First-principles data

| crystal | space group | case | theory | remark | result |
|---|---|---|---|---|---|
| amorphous InGaZnO4 | - | Ga atom (bonded to 5 O; 3.59 Å from the defect) at an O vacancy holding one H (charge -1; as H on metal; the missing O was bonded to 1 In, 1 Ga and 1 Zn; nearest metals Ga at 1.7 Å, Zn at 1.7 Å, In at 2.4 Å, Ga at 2.6 Å and In at 2.9 Å) | r2SCAN meta-GGA | such values missed their lab check; a learned potential made the glass; it may ionize in a larger cell; metals trap two of the electrons, and in HSE06 such forms are almost never as stable as charge +1; the sign means little, as η is near 1 | ⁷¹Ga C_Q -10.8 MHz; electric-field-gradient (EFG) asymmetry η 0.93 |
| COOH adsorbed on a (211) iridium surface already carrying 1.6 acetylacetonate groups per square nanometer | - | 1.82 nm² cell, acac: acetylacetonate | rev-vdW-DF2 | this method missed its lab check on clean surfaces; the layer has a lower arrangement that the search missed; the search may have missed a lower arrangement of the layer; the clean surface's cell may differ in width | shift in adsorption energy vs. the clean surface (positive if weaker) -0.10 eV |
| amorphous In2O3 | - | O atom (bonded to 3 In; 2.57 Å from the defect) at an O vacancy holding two H (charge 0; as two H on metals; the missing O was bonded to 4 In; nearest metals In at 2.0 Å, In at 2.2 Å, In at 2.3 Å, In at 2.4 Å and In at 3.3 Å) | r2SCAN meta-GGA | not checked against measurements; a learned potential made the glass; with the core hole its sign may differ | O 1s binding energy shift without final-state effects, relative to the O average in the defect-free film -0.02 eV; initial-state ΔBE(O 1s) vs. the same atom without the defect 0.50 eV |
| hexagonal lanthanum oxide | P-3m1 | yttrium substituting for lanthanum paired with a vacant oxygen site, charge -1, spin 1/2, on the O site with 6 La at a mean 2.73 Å, about C1 symmetry, nucleus: Y with 6 O at 2.22 to 3.05 Å, part of the defect, 5.19 Å from the atom with the most spin | r²SCAN on HSE06 geometries | this charge is never the stable one; the defect's images may have set the spin's place; the isotropic part lacks core polarization | ⁸⁹Y Fermi contact coupling a$_{iso}$ -0.80 MHz; ⁸⁹Y dipolar hyperfine coupling constant T (A∥ = A$_{iso}$ + 2T) -0.95 MHz |
| anatase TiO$_2$(101) with a fluorinated surface of 5.2 terminal and 5.2 bridging F per nm² | - | etch step *TiF + *O + HF(g) + H2O(g) → *TiF-F + *O-H + H2O(g), where F is shared with Ti (HF splitting its H-F bond over TiF and O, with H2O as the proton's relay), at a site with one Ti that starts bonded to O at 1.86, O at 1.93, O at 1.93, O at 1.96, O at 2.00 and F at 1.98 Å, 1.16 nm² cell | r²SCAN+rVV10 | not checked against measurements | energy change on co-adsorbing the two unreacted molecules (negative means bound) -0.78 eV; ΔE$_{rxn}$ with reactants and products at infinite separation 0.39 eV |
| gaseous NbOBr | - | name: bromooxoniobium | binary-encounter-Bethe (BEB) theory on G0W0 levels//ωB97X-D3(BJ) | not checked against measurements | total electron impact ionisation cross-section at 50 eV 11.3 Å²; total electron impact ionisation cross-section at 70 eV 11.6 Å²; total electron impact ionisation cross-section at 100 eV 11.1 Å²; total electron impact ionisation cross-section at 200 eV 8.64 Å²; total electron impact ionisation cross-section at 500 eV 5.03 Å²; total electron impact ionisation cross-section at 1000 eV 3.04 Å² |
| dissociation step Mo(C$_6$H$_6$)$_2$(ad) → Mo(C$_6$H$_6$)(ad) + C$_6$H$_6$(ad) on β-Mo$_2$N(001) with mixed Mo/N termination | - | - | r²SCAN+rVV10//rev-vdW-DF2 | the same calculation in rev-vdW-DF2 missed its lab check; the path may rise further; a lower path, on which other bonds change too, may exist; only an estimate, as no saddle converged | E$_{TS}$ relative to the gas-phase reactant -0.62 eV |
| OH⁻ attack on a SiH$_2$(GeH$_3$)-GeH$_3$ cluster representing SiGe with Si–Ge bond rupture in aqueous medium | - | without additional explicit water molecules, etchant 1 mol L⁻¹, associative route | LC-ωPBE-D3(BJ)/SMD//B3LYP-D4 | this method missed its lab check; with so few waters the separated reactants lie too high, so the etchant seems too reactive | ΔG of the product complex vs. separated reactants (25 °C) -68.1 kJ mol⁻¹ |
| bare α-Al2O3(1-102) | - | ordered monolayer of the amine C12H27N (R-NH2 → RNH2*, R = dodecyl), 4.11 molecules per nm², 1 per cell | rev-vdW-DF2 | this kind of calculation missed its lab check; such tilts were far too large | chain tilt angle from the surface normal 46 ° |
| a-HfO$_2$-coated a-In$_2$O$_3$ | - | O vacancy (charge +2; 2.6 Å into the amorphous In2O3 from the interface; nearest its centre are O at 2.0 Å, In at 2.1 Å and O at 2.3 Å) in a stack | PBEsol on HSE06 geometries | atoms' shifts narrowly missed their lab check; one small model of the interface; includes a wider rearrangement of the stack | initial-state O 1s core-level shift (CLS) in binding energy due to the defect for a single atom at 2.5 Å from its centre (higher in value of 2 inequivalent sites there) 0.50 eV; change in initial-state In 3d binding energy caused by the defect at one atom 2.5 Å from its centre 0.21 eV; change in initial-state O 1s binding energy caused by the defect at one atom 2.8 Å from its centre 0.42 eV; change in initial-state O 1s binding energy caused by the defect at one atom 3.5 Å from its centre 0.40 eV; initial-state O 1s BE shift due to the defect for the atom with the lower of 2 distinct values 3.6 Å from its center 0.23 eV; initial-state O 1s core-level shift (CLS) in binding energy due to the defect for a single atom at 3.6 Å from its centre (higher in value of 2 inequivalent sites there) 0.58 eV |
| α-cristobalite SiO2(101) with 4.9 single silanols per nm² | - | reaction O-H* + W(NtBu)2(NMe2)2 → O-W(NtBu)(NHtBu)(NMe2)2* (addition across a double bond), 1.63 nm² cell | RPBE//r²SCAN+rVV10 | not checked against measurements | activation barrier, largest rise from a minimum to a saddle 0.34 eV; TS energy relative to isolated reactants 0.78 eV; barrier of the reverse reaction (largest minimum-to-saddle energy rise) 0.08 eV; largest energy rise from any state to any later state along the reaction coordinate 0.78 eV |
| elementary step SiClN(C(CH$_3$)(NCH$_3$))(CH$_3$)* → Cl* + SiN(C(CH$_3$)(NCH$_3$))(CH$_3$)* on Ni/Si-terminated NiSi(010), axis setting b < a < c | - | - | harmonic transition-state theory on RPBE//rev-vdW-DF2 | - | log10(k$_f$/s⁻¹) at 200 °C 10.5; log10(k$_f$/s⁻¹) at 300 °C 11.0; log10(k$_f$/s⁻¹) at 400 °C 11.4; log10 of the reverse reaction rate per site in s⁻¹ at unit coverages and 300 °C 6.1 |
| monoclinic ZrO2 | P21/c | La on Zr's site next to a vacancy of O, charge 0, spin 1/2, on the O site with 3 Zr at a mean 2.09 Å, about C1 symmetry, nucleus: Zr with 6 O at 2.07 to 2.17 Å, 3.6 Å from the atom with the most spin | DD-PBE0 on HSE06 geometries | not checked against measurements | ⁹¹Zr quadrupole coupling constant C$_Q$ -55.6 MHz |
| monoclinic hafnium oxide | P2$_1$/c | lanthanum substituting for hafnium paired with a copper interstitial defect, charge -1, spin 1/2, about C1 symmetry, nucleus: O with 1 Cu at 1.94 Å, 2 Hf at 2.09 to 2.10 Å and 1 La at 2.42 Å, 1.94 Å from the atom with the most spin | HSE06 hybrid DFT | this charge is never the stable one | oxygen-17 hyperfine interaction tensor eigenvalue closest to zero -14.4 MHz; intermediate-magnitude principal value of the ¹⁷O hyperfine tensor -14.8 MHz; ¹⁷O principal hyperfine coupling constant (largest in magnitude) -54.3 MHz; core spin-polarisation contribution to A$_{iso}$(¹⁷O) 10.7 MHz |
| MoOCl$_2$I$_2$ + HI → MoOClI$_3$ + HCl (gas-phase protonolysis) | - | - | CCSD(T)//ωB97X-D3(BJ) | the same calculation in ωB97M-V missed its lab check on activation energies; its basis overbinds saddles with such heavy atoms, so the barrier is probably too low | H(TS) − H(separated reactants) at 298 K on the singlet (S = 0) surface 26.8 kJ mol⁻¹ |
| amorphous oxide with a metal composition of In:Ga:Zn = 2:1:1 | - | Zn atom (bonded to 4 O; 3.30 Å from the defect) at an O vacancy with one H 2.9 Å away (charge -1; as H on metal; the missing O was bonded to 2 In, 1 Ga and 1 Zn; the metals nearest to the vacant site are Ga at 1.6 Å, In at 1.9 Å, Zn at 2.3 Å, In at 2.3 Å and Zn at 3.0 Å) | HSE06 on r²SCAN geometries | such values missed their lab check; a learned potential made the glass; it may ionize in a larger cell; metals trap two of the electrons, and in HSE06 such forms are almost never as stable as charge +1 | zinc-67 quadrupolar coupling C_Q 20.0 MHz |